First-principles data

Crystal  System  Functional  Remark  Binding energy of the Ir 4f7/2 photoemission line (zero at the Fermi level, calibrated using one measured line) [eV]  Ir 4f7/2 BE shift from the substrate signal [eV]  Initial-state component of the Ir 4f7/2 binding energy shift with respect to the substrate line [eV]  Relaxation contribution to the Ir 4f7/2 chemical shift with respect to the substrate peak [eV]
Ir(111) with one fcc-bound O atom per four top-layer Ir atoms (2×2 periodicity)  surface Ir atom (bonded to 9 Ir, and to N of the adsorbate; 1.1 Å below the adsorbate-free surface's top heavy atom) beside reacted Co(CO)3(NO) (split into C2CoNO3 (on Ir) and CO (on Ir and O)), coverage 0.98 × 10¹⁴ cm⁻²  r²SCAN ΔSCF on r²SCAN+rVV10 geometries  its lab check passed, but had no case like this; other products may be lower  60.70  -0.11  -0.29  0.18